First-principles data

Pt8GeSi7 in Pm, -1.5% biaxial strain in the (010) plane | r2SCAN | electronic DOS in a window of about ±0.4 eV centered on the Fermi energy: 0.227 states/eV per atom | strain energy: 5.578 meV atom⁻¹ | mean in-plane stress σ_∥ (positive = tensile): -3.558 GPa
Ta6MnCoC8 in C2/m, +2% biaxial strain in the (100) plane | PBEsol | electronic DOS in a window of about ±0.4 eV centered on the Fermi energy: 0.474 states/eV per atom | strain energy: 13.23 meV atom⁻¹ | mean in-plane stress σ_∥ (positive = tensile): 10.49 GPa
ZrTi5N6 in C2/m, under biaxial strain of -3% in the (001) plane | r2SCAN | electronic DOS in a window of about ±0.4 eV centered on the Fermi energy: 0.381 states/eV per atom
Zr2WSiO8 in R3m, under uniaxial strain of +0.75% in the [0001] direction | r2SCAN (remark: doubtful: the average over energy may be far from the value at the Fermi level itself, and can even change the other way) | electronic DOS in a window of about ±0.4 eV centered on the Fermi energy: 0.340 states/eV per atom
AlSb2PTe5 in P-3m1, P-3m1 order with 33% unlike pairs | LDA | electronic DOS in a window of about ±0.4 eV centered on the Fermi energy: 0.385 states/eV per atom
Pd3Ni4Ge4Si in I4mm, under biaxial strain of +2% in the (001) plane | r2SCAN | electronic DOS in a window of about ±0.4 eV centered on the Fermi energy: 0.405 states/eV per atom | strain energy: 6.849 meV atom⁻¹ | mean in-plane stress σ_∥ (positive = tensile): 3.992 GPa
ordered W0.5Mo0.5Ge0.25Si1.75 in P4mm, under biaxial strain of -1.2% in the (001) plane | PBE | electronic DOS in a window of about ±0.4 eV centered on the Fermi energy: 0.148 states/eV per atom | strain energy: 6.112 meV atom⁻¹ | mean in-plane stress σ_∥ (positive = tensile): -5.858 GPa
NbMo3S7Se in Pm, +3% biaxial strain in the (001) plane, other dimensions held | r²SCAN+rVV10 | electronic DOS in a window of about ±0.4 eV centered on the Fermi energy: 0.262 states/eV per atom
Cr3P in I-4, under biaxial strain of +0.5% in the (001) plane | PBE (remark: doubtful: the average over energy may be far from the value at the Fermi level itself, and can even change the other way) | electronic DOS in a window of about ±0.4 eV centered on the Fermi energy: 1.006 states/eV per atom
LiC12 in P6/mmm, +2.4% uniaxial strain along [1-100] | GFN1-xTB (tight binding) | electronic DOS in a window of about ±0.4 eV centered on the Fermi energy: 0.114 states/eV per atom | strain energy: 13.86 meV atom⁻¹ | uniaxial stress (tension positive): 21.37 GPa
GeSi2C2Sn in P3m1, +0.8% uniaxial strain along [11-20] | r2SCAN | electronic DOS in a window of about ±0.4 eV centered on the Fermi energy: 0.092 states/eV per atom | strain energy: 0.506 meV atom⁻¹ | uniaxial stress (tension positive): 1.369 GPa
NbWAl10 in P312, under biaxial strain of +3% in the (0001) plane | LAK | electronic DOS in a window of about ±0.4 eV centered on the Fermi energy: 0.277 states/eV per atom
WMo2ReS8 in Pmm2, under uniaxial strain of +0.75% in the [001] direction | GFN1-xTB (tight binding) (remark: doubtful: the average over energy may be far from the value at the Fermi level itself, and can even change the other way) | electronic DOS in a window of about ±0.4 eV centered on the Fermi energy: 0.232 states/eV per atom
Al3B5N8 in P3m1 | PBE+D2 | electronic DOS in a window of about ±0.4 eV centered on the Fermi energy: 0.168 states/eV per atom
Mo4SeS in P3m1 | LDA | electronic DOS in a window of about ±0.4 eV centered on the Fermi energy: 0.834 states/eV per atom
CaCdIn10 in P6/mmm | r2SCAN | electronic DOS in a window of about ±0.4 eV centered on the Fermi energy: 0.453 states/eV per atom